Q: What does transition-state theory on r²SCAN+rVV10 give for the reaction Hf(NMe2)4 → C8H23HfN4* + H* (by C-H scission; Hf(NMe2)4 = tetrakis(dimethylamido)hafnium) at a full inhibitor layer of butyltrihydroxysilane (bound by Si(nBu)(OH)3 → SiC4H11O3* + ½ H2; 5.1 per nm²), less one molecule per cell, on clean ruthenium (0001) surface (1.57 nm² surface unit cell, gas-phase pressure of 10 Pa) (remark: not checked against measurements; from a constrained structure, not a true saddle; the reference layer relaxed to a lower form; with estimated vibrations)?
A: The log10 of the prefactor of the reaction from the adsorbed state in s⁻¹ (250 °C) is 8.6 and the log10 of the rate constant of the reaction from the adsorbed state in s⁻¹ (250 °C) is -11.3.

Q: What does HSE06-D3(BJ)//r²SCAN+rVV10 give for the reaction O-H* + ZrCp(NMe2)3 → O-Zr(C5H5)(NMe2)2* + HNMe2 (ZrCp(NMe2)3 = (cyclopentadienyl)tris(dimethylamido)zirconium) at a full inhibitor layer of butanethiol (bound by BuSH + OH* → C4H9S* + H2O; 3.3 per nm²) on amorphous HfO2 with 6.7 OH per nm² (1.19 nm² cell) (remark: not checked against measurements; a surface atom is drawn up, over an unknown barrier; from a constrained structure, not a true saddle; one patch of a glass that a learned potential made)?
A: The transition-state energy (relative to the separated reactants) is 0.85 eV and the activation barrier (from the adsorbed state) is 1.68 eV.

Q: What does transition-state theory on r²SCAN+rVV10 give for MoCl5 adsorbed on a full inhibitor layer of butylsilane (bound by SiH3(nBu) → SiC4H11* + ½ H2; 5.6 per nm²), less one molecule per cell, on clean TiN (100) facet (1.78 nm² surface unit cell, gas-phase pressure of 10 Pa) (remark: not checked against measurements; the adsorbed precursor is ionized, so this holds only at about one per cell; with estimated vibrations)?
A: The log10 of the equilibrium fractional coverage by the intact molecule, ignoring reactions (400 °C) is -5.3.

Task: estimate the optB88-vdW//r²SCAN+rVV10 result for the reaction [C6H5O3P]H* + HfCl4 → [C6H5O3P]HfCl3* + HCl at a full inhibitor layer of phenylphosphonic acid (bound by PhPO3H2 + OH* → PC6H6O3* + H2O; 3.4 per nm²), less one molecule per cell, on amorphous SiO2 with 4.1 OH per nm² (1.45 nm² cell) (remark: not checked against measurements; from a constrained structure, not a true saddle; one patch of a glass that a learned potential made; the constraint may raise the top; the products lie above the transition state; the slab has a lower form).
Answer: transition-state energy (relative to the separated reactants) -1.63 eV

Task: estimate the r²SCAN+rVV10 result for the reaction Mo(NMe2)4 → C8H23MoN4* + H* (by C-H scission; Mo(NMe2)4 = tetrakis(dimethylamido)molybdenum) at a full inhibitor layer of aniline (bound by aniline → C6H6N* + ½ H2; 2.7 per nm²), less one molecule per cell, on clean tungsten (110) surface (supercell area of 1.48 nm²) (remark: not checked against measurements).
Answer: reaction energy (from the separated reactants to the adsorbed products) -1.70 eV

Q: What does transition-state theory on optB88-vdW//r²SCAN+rVV10 give for the reaction Ru(acac)2(CO)2 → Ru(acac)(CO)2* + acac* (Ru(acac)2(CO)2 = bis(acetylacetonato)dicarbonylruthenium) on clean copper (111) surface (1.48 nm² surface unit cell, gas-phase pressure of 10 Pa) (remark: r2SCAN+rVV10 missed its lab check on sticking probabilities; a higher saddle may lie on the way)?
A: The log10 of the reverse rate constant in s⁻¹ (250 °C) is 8.2.